Simulation summary

V3Cr3Ga2 intermetallic in Pmm2 was studied in PBE, where its formation energy equals -0.12 eV/atom.

Pb2GeSe3 in P3m1 was studied in MACE-MPA-0 (machine-learned potential), where its formation energy equals -0.43 eV/atom.